Simulation summary

* NiFeSi2O6 (C2/c): r2SCAN+U B/G ratio 1.78, vl 6.73 km s⁻¹, vt 3.81 km s⁻¹, Debye sound velocity vD 4.24 km s⁻¹, Debye characteristic temperature 578 K, glass limit of κ_lat 1.7 W m⁻¹ K⁻¹
* ZrCu2Cs2Se4 (No. 21): r2SCAN + SOC valence-band spin-splitting energy 43 meV, spin splitting of the conduction band 0.00 meV, SOC-induced spin-splitting parameter α (conduction band) 0.08 eV Å
* Co2LiRbBr8 (No. 2): r2SCAN+U+rVV10 E_above_hull 137 meV per atom, ρ 4.04 g cm⁻³
* copper(II) tantalate (No. 44): DFT (r2SCAN) computed Eg (direct) 1.36 eV, computed energy gap including spin-orbit interaction 1.34 eV; vs experimental value: CuTa2O6 (phase not stated): band gap = 2.4 eV (approximate)
* AuPd3B (No. 221): DFT (r2SCAN) intraband plasma frequency 2.77 eV, root-mean-square Fermi velocity 7.08 ×10⁵ m/s, ρ0λ product 46.8 ×10⁻¹⁶ Ω m²
* GaAg4La5 (No. 123): DFT (r2SCAN) ΔHf -0.3 eV atom⁻¹
* SnRh2Ba (No. 59): DFT (r2SCAN) ρλ product along the least favorable axis 87.1 ×10⁻¹⁶ Ω m²
* InZnTi4C2 (No. 187): DFT (r2SCAN) volume-normalised absorption cross-section of a small spherical particle in water over 400–700 nm 14 μm²/μm³, volume-normalised absorption cross-section of a small spherical particle in water over 700–1350 nm 6.8 μm²/μm³